Calculated properties

shorted metal-insulator-metal capacitor with RuAl(110) electrodes and a wurtzite ZnO(0001) dielectric, 8 cation planes thick, CsCl-type RuAl strained to fit the film, abrupt single-domain model / r2SCAN+rVV10 (remark: not checked against measurements; the electrode is strained by up to 6.2%; an electrode reconstructed; carriers spilled into the film in r2SCAN+rVV10, so barriers and fields reflect a pinned band edge, not the interface) / polarization along the film normal for the mid-film geometry at zero electric field, with respect to the layered hexagonal structure 88.3 μC/cm² / electric flux density D at mid-thickness of the film 91.3 μC/cm²
(001)-oriented polar orthorhombic Hf₀.₅Zr₀.₅O₂ (space group Pca2_1) between short-circuited titanium-terminated TiN(111) electrodes, 8 cation planes thick, ordered alloy, rock-salt TiN strained to fit the film, abrupt single-domain model, polarization counted from cubic fluorite, with 1/2 H added for each outermost cation at its top interface, polarized away from the top interface / r2SCAN+rVV10 (remark: not checked against measurements; the film became distorted at an interface) / Pz(mid-film structure) − Pz(cubic fluorite) at zero field 48.8 μC/cm² / electric flux density D at mid-thickness of the film 47.2 μC/cm² / mid-film strain along the film normal, referenced to bulk with identical in-plane lattice constants 0.2 % / average out-of-plane polar displacement of cations relative to anions in the bulk 0.29 angstrom